## PdPtMo, (110) film, film thickness ~11 Å, plane indexed on the ordered lattice
r2SCAN meta-GGA results
E_vac − E_F: 5.16 eV

## Zn₃Ti (#194), (0001) facet, film thickness 8.5 Å
vdW-DF-C09 results
E_vac − E_F: 3.74 eV

## Al₁₁Cu (#12), (1 0 0) facet, film thickness 7.2 Å
r2SCAN meta-GGA results
E_vac − E_F: 3.89 eV

## Pt2Al3 (P-3m1), (11-20) surface, 4.2 Å film
rMS-RPBEl results
E_vac − E_F: 4.73 eV

## MgZr2Pt (P4mm), (110) surface, 4.7 Å film
HSE06 hybrid DFT results
E_vac − E_F: 3.58 eV

## Hf2Zn3 (Cmcm), (001) surface, 6.3 Å film
r2SCAN meta-GGA results
E_vac − E_F: 4.36 eV

## Pd8Au (I4/mmm), (100) surface, 16.5 Å film
DFT (PBEsol) results
E_vac − E_F: 4.93 eV

## RuMo₈ (#139), (1 1 0) facet, film thickness 19.8 Å
HSE06 hybrid DFT results
E_vac − E_F: 4.82 eV